{"compound": "strontium and titanium co-doped GaN, hexagonal BN-like polymorph with planarity enforced, 4.17% and 4.17% of cation sites respectively", "system": "stress-free, one quasi-random Ga44Sr2Ti2N48 cell", "method": "r2SCAN+rVV10", "effective coordination number around N": 3.5, "mean bond length of nitrogen atoms [Å]": 1.953}
{"compound": "magnesium and tantalum co-doped GaN, hexagonal BN-like polymorph with planarity enforced, 4.17% and 2.08% of cation sites respectively", "system": "stress-free, one quasi-random Ga45Mg2TaN48 cell", "method": "r2SCAN+rVV10", "effective coordination number around N": 3.6, "mean bond length of nitrogen atoms [Å]": 1.946}
{"compound": "B1-phase AlN with Sr occupying 8.33% and Zr occupying 8.33% of cation sites", "system": "stress-free, one quasi-random Al40Sr4Zr4N48 cell", "method": "r2SCAN+rVV10", "effective coordination number around N": 5.0, "mean bond length of nitrogen atoms [Å]": 2.047}